DFT results

[GGA-PBEsol] SrYNO in P4/mmm (remark: doubtful): CBM effective mass = 0.21 m_0
[r2SCAN+D3(BJ)] Y4S4TeSe in #12: average ε∞ = 5.926, n∞ (orientational average) = 2.434
[PET-OMAD-S (machine-learned potential)] HfTi2Ru3 in P4/mmm: K0 = 202 GPa
[LDA] AuPt in #59: density of states N(E) averaged over approximately EF ± 0.2 eV = 0.977 states/eV per atom, ⟨vF⟩ = 3.630 10⁵ m/s
[GGA-PBEsol] MoNb2TaC4 in #25: E_form = -0.47 eV per atom
[rVV10] Ti3S3Se2Te in #146, at 1.5 GPa: wavenumber of the lowest-lying optical phonon at the Brillouin zone centre (negative if imaginary) = 98.78 cm⁻¹
[PET-MAD-S 1.6 (machine-learned potential)] Cs3NaTe in #221: wavenumber of the lowest-lying optical phonon at the Brillouin zone centre (negative if imaginary) = 17.71 cm⁻¹
[LDA] Y2PBi in #129: density of states N(E) averaged over approximately EF ± 0.2 eV = 0.235 states/eV per atom